Calculations on MoRuN2 [P63/mmc] with DFT-PBEsol yield a density of states within about 0.2 eV of the Fermi energy of 0.701 states/eV per atom. With LDA+SOC, we obtain for Al4CuRu [Cmmm, orthorhombic] a density of states within about 0.2 eV of the Fermi energy of 0.314 states/eV per atom. With revTPSS, we obtain for B11 CuTi (+1.5% strain along the [110] axis, no transverse cell relaxation) a density of states within about 0.2 eV of the Fermi energy of 0.621 states/eV per atom and a Fermi-surface average of vF of 3.739 10⁵ m/s. With DFT-PBE, we obtain for TaZr [P4/mmm, tetragonal] a density of states within about 0.2 eV of the Fermi energy of 1.565 states/eV per atom and a Fermi-surface average of vF of 4.107 10⁵ m/s.